DD-r2SCAN gives interstitial Fe in α-quartz SiO2 [P3221] (net spin 4 μB at charge 0 and 3 μB at charge -1) a mass-weighted displacement ΔQ between the charge states (0/-1) of 9.25 amu^½ Å and a largest displacement of an atom between the charge states (0/-1) of 1.08 Å.

HSE06 on r2SCAN+rVV10 geometries predicts that a 4-layer stack of BN in Ab Ca Ac Ca stacking (sites lettered from the bottom, anions in capitals) (remark: not checked against measurements) has a mean electrostatic potential at layer 2's atoms minus layer 1's (from the bottom) of -88.0 mV, a mean electrostatic potential at layer 3's atoms minus layer 2's (from the bottom) of -1.5 mV and a mean electrostatic potential at layer 4's atoms minus layer 3's (from the bottom) of -22.1 mV.